Computed values

Pd diffusion within the Σ5 symmetric tilt grain boundary with (310) boundary plane and [001] tilt axis in fcc Rh was studied in RPBE (remark: the same calculation in r2SCAN missed its lab check), where its segregation energy from the energetically most favorable site in bulk rhodium (negative if exothermic) equals -0.36 eV.